Simulation summary

ZnTe containing 10^19.4 Li atoms/cm³, grown at 800 °C and anion richness 1 (0 = anion-poor, 1 = anion-rich) / HSE (33% exact exchange) defect energies in mass action (remark: in holes, at the solubility limit) / log₁₀(doping limit/cm⁻³) 19.41
AlSb with 50% GaSb, doped with 10^17.6 cm⁻³ Zn, grown at 500 °C with anion share 0.27 / HSE (33% exact exchange) defect and phase energies with PBEsol corrections in mass action (remark: in holes, at the solubility limit) / log₁₀(doping limit/cm⁻³) 19.59
SnS containing 10^20.2 Na atoms/cm³, grown at 700 °C and anion richness 1 (0 = anion-poor, 1 = anion-rich) / VASP (PBEsol with hybrid band edges) (remark: in holes, at the solubility limit) / log₁₀(doping limit/cm⁻³) 20.55
AlSb containing 10^20.7 Zn atoms/cm³, grown at 900 °C and anion richness 0.6 (0 = anion-poor, 1 = anion-rich) / VASP (PBEsol) (remark: in holes, at the solubility limit) / log₁₀(doping limit/cm⁻³) 20.59
CdTe containing 10^16.8 P atoms/cm³, grown at 410 °C and anion richness 0.42 (0 = anion-poor, 1 = anion-rich) / HSE (33% exact exchange) defect energies in mass action (remark: in holes, at the solubility limit) / log₁₀(doping limit/cm⁻³) 15.92
aluminum-doped 4H-SiC with a doping concentration of 10^20 cm⁻³, annealed at 1200 °C after growth at 1800 °C, an anion share of 1 and a hydrogen pressure of 10^−1 bar / VASP (PBEsol) (remark: hydrogen from H2 or its compound with the anion, whichever gives it the lower chemical potential; in holes, at the solubility limit) / log₁₀(doping limit/cm⁻³) 20.32
Ga-doped Ge (10^20.11 cm⁻³) grown at 720 °C / HSE (25% exact exchange in Si, 33% in Ge) defect energies with mass action (remark: in holes, at the solubility limit) / log₁₀(doping limit/cm⁻³) 20.57
GaSb, doped with 10^19.75 cm⁻³ Be, grown at 700 °C with anion share 0.95 and 10^−0.5 bar of hydrogen, annealed at 550 °C / our DFT code (r2SCAN) (remark: in holes, at the solubility limit) / log₁₀(doping limit/cm⁻³) 20.67
4H-SiC sample with 10^20 gallium impurity atoms per cubic centimeter, grown at an anion share of 1 and a temperature of 2150 °C / VASP (PBEsol) (remark: in holes, at the solubility limit) / log₁₀(doping limit/cm⁻³) 19.19
SnSe, doped with 10^18.15 cm⁻³ Na, grown at 400 °C with anion share 1 and 10^−2.5 bar of hydrogen, annealed at 275 °C / VASP (PBEsol) (remark: in holes, at the solubility limit) / log₁₀(doping limit/cm⁻³) 20.50
WS2 with 10% MoS2, doped with 10^20.55 cm⁻³ Nb, grown at 1100 °C with anion share 0.85 and 10^−2 bar of hydrogen, annealed at 500 °C / VASP (PBEsol) (remark: hydrogen from H2 or its compound with the anion, whichever gives it the lower chemical potential; in holes, at the solubility limit) / log₁₀(doping limit/cm⁻³) 20.95
CuGaSe2, doped with 10^19 cm⁻³ Be, grown at 850 °C with anion share 1 and copper share 1 / VASP (PBEsol) (remark: in holes, at the solubility limit) / log₁₀(doping limit/cm⁻³) 21.03
GaAs, doped with 10^19.3 cm⁻³ Zn, grown at 1000 °C with anion share 0.5 / our DFT code (r2SCAN) (remark: in holes, at the solubility limit) / log₁₀(doping limit/cm⁻³) 20.75
WSe2, doped with 10^19.8 cm⁻³ Ti, grown at 1100 °C with anion share 0.76 / VASP (PBEsol) (remark: in holes, at the solubility limit) / log₁₀(doping limit/cm⁻³) 19.15
WS<sub>2</sub> containing 10^20.7 Nb atoms/cm³, grown at 1100 °C and anion richness 0.55 (0 = anion-poor, 1 = anion-rich) / our DFT code (r2SCAN) (remark: in holes, at the solubility limit) / log₁₀(doping limit/cm⁻³) 20.73
4H-SiC, doped with 10^18.25 cm⁻³ Al, grown at 1300 °C with anion share 1 and 10^−1 bar of hydrogen, annealed at 1200 °C / VASP (PBEsol with hybrid band edges) (remark: hydrogen from H2 or its compound with the anion, whichever gives it the lower chemical potential; in holes, at the solubility limit) / log₁₀(doping limit/cm⁻³) 16.44